the study of adsorption in HSE06 (starting from r2SCAN's structures) run on C16H12N2ClF(001) surface (space group P-1) finished: E_ads of H2O (HSE06) = -0.16 eV